Simulation summary

Crystal; System; Method; Result
polar orthorhombic (Pca21) HfO2 with Mg on 6.25% of the cation sites and Nb on 12.5% of the cation sites; no applied stress, one SQS realization with cell contents Hf26Nb4Mg2O64; r2SCAN+rVV10; "Nb effective coordination number 6.4; mean bond length around Nb 2.038 Å; Hf effective coordination number 6.7; mean bond length around Hf 2.125 Å; Mg effective coordination number 6.2; mean bond length around Mg 2.144 Å"
polar orthorhombic (Pca21) ZrO2 with Sr on 3.12% of the cation sites and Nb on 6.25% of the cation sites; no applied stress, one SQS realization with cell contents Zr29Nb2SrO64; r2SCAN+rVV10; "Nb effective coordination number 6.5; mean bond length around Nb 2.047 Å; Zr effective coordination number 6.7; mean bond length around Zr 2.145 Å; Sr effective coordination number 6.9; mean bond length around Sr 2.388 Å"